Simulation summary

Mn3P (I-4, #82), uniaxial [001] strain of +1.6% / PBEsol+DMFT / largest long-lived d-shell local moment in the paramagnetic state: 0.710 μB / largest instantaneous d-shell magnetic moment: 2.167 μB / QP mass enhancement: 1.779
Al2NiRhFe2Ti2 (P-4m2, #115) / PBEsol+DMFT / largest long-lived d-shell local moment in the paramagnetic state: 0.276 μB / largest instantaneous d-shell magnetic moment: 1.677 μB / QP mass enhancement: 1.433
AuCuNi6 (P2/m, #10) / PBEsol+DMFT / largest long-lived d-shell local moment in the paramagnetic state: 0.388 μB / largest instantaneous d-shell magnetic moment: 1.031 μB / QP mass enhancement: 2.522
MnFe5PtPd (Amm2) / PBEsol+DMFT / largest long-lived d-shell local moment in the paramagnetic state: 3.499 μB / largest instantaneous d-shell magnetic moment: 3.674 μB
copper aluminate spinel, under 9 GPa pressure / PBEsol+DMFT / largest long-lived d-shell local moment in the paramagnetic state: 0.941 μB / largest instantaneous d-shell magnetic moment: 0.973 μB
LaFeO3 (lanthanum ferrite) (Imma, #74), biaxial ε_∥ = +1.6%, (001) plane / PBEsol+DMFT / largest long-lived d-shell local moment in the paramagnetic state: 4.654 μB / largest instantaneous d-shell magnetic moment: 4.685 μB
VZrPt2S8 (P3m1), at 1 GPa / PBEsol+DMFT / largest long-lived d-shell local moment in the paramagnetic state: 1.146 μB / largest instantaneous d-shell magnetic moment: 2.003 μB / QP mass enhancement: 1.995
CrB2 (chromium diboride) (R-3m, #166) / PBEsol+DMFT / largest long-lived d-shell local moment in the paramagnetic state: 0.179 μB / largest instantaneous d-shell magnetic moment: 1.860 μB / QP mass enhancement: 1.212